Within DFT-r2SCAN, orthorhombic Y2ScPt intermetallic (Pnma, No. 62) is found to have a formation energy from the elements of -0.74 eV per atom.
Within DFT-r2SCAN, monoclinic nickel ruthenium silicide (Ni3RuSi4) (Pm, No. 6) is found to have a formation energy from the elements of -0.52 eV per atom.
Within DFT-r2SCAN, trigonal strontium silver selenide (SrAg2Se2) (P-3m1, No. 164) is found to have a formation energy from the elements of -1.03 eV per atom.
Within DFT-r2SCAN, trigonal Na6O36Ru5ScSr18 (P-3, No. 147) is found to have a formation energy from the elements of -2.48 eV per atom.
monoclinic Ag8Ge7NbP24Si8 (Cm, No. 8) was studied in DFT-r2SCAN, where its formation energy from the elements equals -0.09 eV per atom.
defect chalcopyrite zinc indium selenide was studied in r2SCAN+rVV10, where its formation energy from the elements equals -0.73 eV per atom.
Within r2SCAN+rVV10, tetragonal holmium scandium telluride (HoScTe) (P4/nmm, No. 129) is found to have a formation energy from the elements of -1.02 eV per atom.
β-tin was studied in DFT-r2SCAN, where its formation energy from the elements equals 0.13 eV per atom. In the lab, Sn (grey tin, Fd-3m) shows a formation enthalpy of -2.09 kJ/mol (298 K, relative to white tin).
Within DFT-r2SCAN, orthorhombic strontium calcium phosphide (Sr2CaP4) (Fdd2, No. 43) is found to have a formation energy from the elements of -1.14 eV per atom.
Within DFT-r2SCAN, monoclinic FKO10Si4Sr2 (P2_1/c, No. 14) is found to have a formation energy from the elements of -3.17 eV per atom.
Within DFT-r2SCAN, hexagonal Mg6AgTl intermetallic (P-6m2, No. 187) is found to have a formation energy from the elements of -0.07 eV per atom.
monoclinic O6Si2Ti (C2/c, No. 15) was studied in r2SCAN+rVV10, where its formation energy from the elements equals -3.14 eV per atom.